1. wolframite-type ScTaO<sub>4</sub>: r²SCAN energy spacing of the two uppermost valence bands 0.01 eV
2. Fr3Ag3As2 (R-3m): r2SCAN+rVV10 energy spacing of the two uppermost valence bands 0.02 eV
3. LiYS<sub>2</sub> (R-3m): r²SCAN energy spacing of the two uppermost valence bands 0.07 eV
4. WMo<sub>3</sub>Se<sub>4</sub>S<sub>4</sub> (P3m1): r2SCAN+rVV10 energy spacing of the two uppermost valence bands 0.08 eV
5. Cs<sub>2</sub>NaCoH<sub>6</sub> (P-3m1): r²SCAN energy spacing of the two uppermost valence bands 0.00 eV
6. C15H18NOP (P21): r2SCAN+rVV10 energy spacing of the two uppermost valence bands 0.08 eV
7. CaZn3O4 (Cm): r²SCAN energy spacing of the two uppermost valence bands 0.00 eV
8. BaP (Pbca): r2SCAN+rVV10 energy spacing of the two uppermost valence bands 0.07 eV
9. SrPdF4 (Fddd): r²SCAN energy spacing of the two uppermost valence bands 0.00 eV
10. Ca<sub>3</sub>Mg<sub>5</sub>Si<sub>8</sub>O<sub>24</sub> (P1): r²SCAN energy spacing of the two uppermost valence bands 0.08 eV
11. C<sub>2</sub>HO<sub>2</sub>Cl<sub>3</sub> (P2<sub>1</sub>/c): r2SCAN+rVV10 energy spacing of the two uppermost valence bands 0.00 eV
12. K<sub>3</sub>GaSe<sub>3</sub> (P2<sub>1</sub>/c): r2SCAN+rVV10 energy spacing of the two uppermost valence bands 0.00 eV